According to DFT-LDA, the point defect Ta_Zn in hexagonal zinc telluride (space group P63mc) (site fraction 1/18) (remark: doubtful: it includes the strain energy of another functional's geometry) has a ΔE_sub of 3.7 eV.

At the r2SCAN meta-GGA level, the point defect Ag_Au in Cu13Au2 (space group P-1) (site fraction 1/4) shows a ΔE_sub of 0.5 eV.

According to PET-OMat-S (machine-learned potential), the point defect Zn_Pd (next to 2 Cu, 3 In and 7 Pd) in InCuPd4 (space group C2/m) (site fraction 1/24) has a ΔE_sub of -0.4 eV.

According to GGA-PBEsol, Sn substituting for In in InGa2As3 (space group P1) (1 in 6) (remark: doubtful) has a ΔE_sub of 0.5 eV.

At the optB88-vdW level, the point defect Ba_Sr in orthorhombic strontium stannate (space group Pnma) (site fraction 1/8) (remark: doubtful: it includes the strain energy of another functional's geometry) shows a ΔE_sub of 0.3 eV.

At the r2SCAN meta-GGA level, the point defect Mg_Ca in YCaS2 (space group R-3m) (site fraction 1/7) shows a ΔE_sub of 2.1 eV.

At the HSE06+D3(BJ) level, the point defect Mo_P in PH4I (space group P4/nmm) (site fraction 1/8) (remark: doubtful: it includes the strain energy of another functional's geometry) shows a ΔE_sub of 4.2 eV.

According to r2SCAN+SOC, the point defect Pd_Cu in Cu4Nb5Si4 (space group I4/m) (site fraction 1/12) has a ΔE_sub of -0.4 eV.

According to AM05, the point defect Cd_In (site 2 of 3) in In4CuAg3Te8 (space group P-4) (site fraction 1/8) (remark: doubtful: it includes the strain energy of another functional's geometry) has a ΔE_sub of 0.3 eV.

According to r2SCAN meta-GGA, Pt substituting for Rh in Heusler Rh2CuSn (space group Fm-3m) (1 in 16) has a ΔE_sub of -0.1 eV.

At the AM05 level, Ag substituting for Au in Zr2AuAl2 (space group P4/mbm) (1 in 8) (remark: doubtful: it includes the strain energy of another functional's geometry) shows a ΔE_sub of 1.1 eV.

At the r2SCAN+D4 level, Se substituting for Te (next to 1 Cd and 3 Zn) in Cd2Zn2S3Te (space group P3m1) (1 in 6) shows a ΔE_sub of -0.7 eV.

At the GGA-PBEsol level, the point defect Sn_Ga (site 2 of 4) in Ga8Sr3 (space group C2/m) (site fraction 1/24) shows a ΔE_sub of -0.1 eV.

According to r2SCAN meta-GGA, the point defect Se_As (site 7 of 7) in AlGa5InAs7 (space group Cm) (site fraction 1/21) (remark: doubtful) has a ΔE_sub of 0.7 eV.

At the DFT-LDA level, the point defect Bi_Te in ZnAg2GeTe4 (space group I-4) (site fraction 1/16) (remark: doubtful: it includes the strain energy of another functional's geometry) shows a ΔE_sub of 1.1 eV.

According to PET-OMat-S (machine-learned potential), the point defect Zn_Al in AlNi5 (space group Cmmm) (site fraction 1/6) has a ΔE_sub of 1.2 eV.

According to SOGGA, the point defect Cu_Pd in δ-Al3Pd2 (site fraction 1/18) has a ΔE_sub of 1.4 eV.

At the GGA-PBEsol level, S substituting for O in BaBi2O6 (space group P-31m) (1 in 18) shows a ΔE_sub of 1.8 eV.

According to GGA-PBEsol, the point defect Nb_Cd in wurtz-stannite CdCu2SiS4 (site fraction 1/4) has a ΔE_sub of 1.8 eV.

According to GGA-PBEsol, the point defect Ru_Co (next to 4 Co and 8 Fe) in PdCo3Fe4 (space group I4/mmm) (site fraction 1/12) has a ΔE_sub of 0.8 eV.

According to r2SCAN+SOC, the point defect Re_W (next to 4 Mo and 4 W) in MoW2Nb (space group F-43m) (site fraction 1/16) has a ΔE_sub of -0.3 eV.

According to r2SCAN meta-GGA, the point defect C_Sn (next to 1 Ge and 3 Si) in Si8Ge3Sn5 (space group P1) (site fraction 1/10) has a ΔE_sub of 2.3 eV.

According to MS-B86bl, the point defect As_S (site 2 of 6) in SnMo3S6Se2 (space group P3m1) (site fraction 1/18) (remark: doubtful: it includes the strain energy of another functional's geometry) has a ΔE_sub of 1.5 eV.

At the HSE06+D3(BJ) level, the point defect Ga_Pd in Nb2PdS4Se2 (space group C2/m) (site fraction 1/5) shows a ΔE_sub of 0.6 eV.